Computed values

PBEsol run on Ba2LaAsO6 [Fm-3m, cubic] finished: volume = 14.7 Å³ per atom